Within ωB97M-V/SMD//B3LYP-D4, transition state 1 in the aqueous-phase Al–N scission of the AlN model cluster Al(OH)$_{2}$(H$_{2}$O)-NHAl(OH)$_{2}$(H$_{2}$O) by HF (3 further explicit waters, etchant at 1 mol/L, a path on which the metal first binds the new group; at this point: Al-F forms) is found to have a Al-N Wiberg bond order (bond to the leaving group) of 0.47, an intrinsic atomic orbital charge on the central Al of 1.49 e, an intrinsic atomic orbital charge on the leaving N of -1.04 e and a Al-F Wiberg bond order (forming bond) of 0.13.
the first transition state in the aqueous cleavage of the Al-N bond of Al(OH)2(H2O)-NHAl(OH)2(H2O) (a cluster model of AlN) by H2O2 (keeping its O-O bond) (3 further explicit waters, etchant at 1 mol/L, a path on which the metal first binds the new group; at this point: Al-O forms and 2 H transfers) was studied in ωB97M-V/SMD//B3LYP-D4, where its Al-N Wiberg bond order (bond to the leaving group) equals 0.46, its intrinsic atomic orbital charge on the central Al equals 1.44 e, its intrinsic atomic orbital charge on the leaving N equals -1.03 e and its Al-O Wiberg bond order (forming bond) equals 0.33.